Computed values

We ran PBEsol on the neutral Ag_Pd defect (next to 4 Ag and 8 Pd) in AgNiPd₆ (P4/mmm, #123) (32-atom cell, from the pure elements) and found that its defect formation energy is -0.03 eV.